Compound & Symmetry & System & Method & Remark & Relative energy vs. the Pmmm ordering with 67% heteroatomic pairs [meV/atom] \\
\hline
Fe2Ni5Pd5 & Pmm2 & Pmm2 order with 67% unlike pairs & BEEF-vdW & doubtful: it includes the strain energy of another functional's geometry & 2.661 \\